Simulation summary

TaPd3Au2 in Cmmm / r2SCAN meta-GGA / resistivity times mean free path along worst axis 40.0 ×10⁻¹⁶ Ω m²
rhombohedral YSc$_{2}$Cu$_{9}$ in #166 / r2SCAN meta-GGA / reflectance (450 nm) 48 % / reflectance (550 nm) 59 % / reflectance (633 nm) 65 % / reflectance (650 nm) 67 %